Calculated properties

## Cu₇Sn (#225), substitutional Sb impurity at the Sn site, substituted fraction x = 1/4
r2SCAN+SOC results
D(E) averaged from about 0.4 eV below to about 0.4 eV above EF: 0.292 states/eV per atom

## SrZrGeO5 (C2/c), Ta substituting for Zr, 1 in 4
vdW-DF3-opt2 results
energy of substitution: 2.58 eV

## Li₃Sb (#71)
WC results
calculated energy band gap: 0.63 eV
experiment: Li3Sb (α, Na3As type, P63/mmc): band gap = 1.0 eV (thermal gap, approximate)

## HfRh₃Ge₂ (#194)
DFT-PBEsol results
remark: without LO-TO splitting
highest Γ-point phonon frequency: 254 1/cm

## MgHfNiZn (F-43m), (110) surface, 11.1 Å film
vdW-DF-cx results
remark: doubtful: it includes the strain energy of another functional's geometry
specific surface energy: 1.97 J/m2

## Ta₂RuSi₂ (#12), substitutional Ag impurity at the Ru site, substituted fraction x = 1/6
DFT-r2SCAN results
unit-cell edge length a: 8.834 Å
b: 8.819 Å
lattice parameter c: 3.831 Å
mean distance between the dopant and its 4 nearest neighbours: 2.563 Å
relative change in volume per atom: -0.085 %

## Ta₃WRu₂, (101)-oriented film, ~9 Å thick ({310} of the parent cubic lattice)
DFT-r2SCAN results
D(E) averaged from about 0.2 eV below to about 0.2 eV above EF: 0.777 states/eV per atom

## Co₈BC₃ (#12)
DFT-PBEsol results
remark: doubtful: it relaxed to a cell whose proportions differ from the given one's by over 8%
mixing energy relative to Co₂C and Co₂B in the Pnnm structure: 15.38 meV atom⁻¹
Poisson's ratio from the Hill-averaged bulk and shear moduli: 0.334
polycrystalline longitudinal sound velocity: 7.193 km/s
shear sound speed (polycrystalline): 3.588 km/s
ΘD (elastic): 578.9 K

## AgCu₄ (#139)
DFT-PBEsol results
ΔEf: 0.06 eV/atom

## V5Ni (Cmmm)
DFT-HSE06 results
remark: doubtful: it includes the strain energy of another functional's geometry
ΔEf: -0.05 eV/atom

## Au₂LiPO₄ (#82)
DFT (LDA) results
D(E) averaged from about 0.4 eV below to about 0.4 eV above EF: 0.458 states/eV per atom

## Al₂Te₃ (#9)
sX-LDA results
calculated energy band gap: 1.82 eV
experiment: Al2Te3 (phase not stated): band gap = 2.5 eV

## Ge₇Si (#11), neutral Si antisite on the Ge site (site 5 of 7), supercell of 64 atoms
DFT-HSE06 results
calculated widest DOS gap near the Fermi level EF: 0.564 eV
calculated HOMO-LUMO gap: 0.564 eV

## CsRbI2Cl12 (R-3m)
DFT-HSE06 results
median of the energy distribution of optical transitions: 5.749 eV
mixing energy relative to CsICl₆ and RbICl₆ in the R3̄m structure: 0.042 meV atom⁻¹

## TiHfZrTaSe₈ (#10)
r2SCAN+D3(BJ) results
crystallographic density Dx: 6.615 g/cm³
average distance from each atom to its closest neighbor: 2.621 Å
unit-cell edge length a: 6.316 Å
b: 3.645 Å
lattice parameter c: 12.32 Å
angle between the a and c axes of the conventional cell: 90.06 degrees

## SrLaIr4Ge4 (P4/mmm), neutral Ge vacancy (site 1 of 2), 30-atom cell
DFT-HSE06 results
D(E) averaged from about 0.4 eV below to about 0.4 eV above EF: 0.302 states/eV per atom

## HfZrSeTe₃ (#8), free-standing 2D crystal, 1L
r2SCAN+D3(BJ) results
WF: 4.87 eV

## Zr₃Ru₂Si₄ (#12), neutral H interstitial, supercell of 27 atoms
r2SCAN+rVV10 results
D(E) averaged from about 0.4 eV below to about 0.4 eV above EF: 0.466 states/eV per atom

## Ta2Mo2CN (P-3m1)
r2SCAN+SOC results
D(E) averaged from about 0.2 eV below to about 0.2 eV above EF: 0.526 states/eV per atom

## ScIrCoGa (#216)
DFT-r2SCAN results
unit-cell edge length a: 6.090 Å

## Co4Ni3 (P63/m), (0001) surface, 9.9 Å film
PET-OMat-S (machine-learned potential) results
specific surface energy: 2.06 J/m2

## Mg₂Zn₃Se₂Te₃(112̄0) surface (#160), film thickness 4.3 Å
EV93 results
E_vac − E_CBM: 2.78 eV

## Pt₂SSe₂Te (#4), free-standing 2D crystal, 1L
rev-vdW-DF2 results
hole conductivity effective mass (directional harmonic mean): 0.707 m0

## Ta₃Nb₄Mn(110) surface (#123), film thickness 6.8 Å
DFT-r2SCAN results
remark: doubtful: the cells may be in different spin or electronic states, so their differences needn't come from the stated change
magnetization M: 0.22 μB/atom

## Ba₄Cu₄TeSSe₄ (#2)
LAK results
remark: doubtful: it includes the strain energy of another functional's geometry
ΔEf: -1.25 eV/atom

## Y₂IrNi (#225), neutral Ir vacancy defect, supercell of 32 atoms
r2SCAN+rVV10 results
D(E) averaged from about 0.4 eV below to about 0.4 eV above EF: 0.532 states/eV per atom

## KLiPdCl₆ (#149), neutral interstitial Cl, 27-atom supercell, elemental reference states
MACE-MPA-0 (machine-learned potential) results
energy of formation: 0.20 eV

## Ta₂Co₆B(111) surface (#225), film thickness 8.5 Å
PBEsol+DMFT results
largest persistent d-electron local moment in the paramagnet: 0.289 μB
largest instantaneous d-shell magnetic moment: 1.453 μB
quasiparticle mass enhancement factor m*/mb: 1.589

## BaMg₅Ni₂ (#12)
SCAN+rVV10 results
D(E) averaged from about 0.4 eV below to about 0.4 eV above EF: 0.582 states/eV per atom

## corundum-type In₂S₃, substitutional Y impurity at the In site, substituted fraction x = 1/12
DFT-HSE06 results
remark: doubtful: it includes the strain energy of another functional's geometry
energy of substitution: -3.94 eV

## ScHfTi₂Sb₂ (#107)
TM results
D(E) averaged from about 0.2 eV below to about 0.2 eV above EF: 0.800 states/eV per atom

## CsGdS2 (R-3m), neutral Gd vacancy, 28-atom cell, from the pure elements
DFT-HSE06 results
remark: doubtful: it includes the strain energy of another functional's geometry
energy of formation: 11.13 eV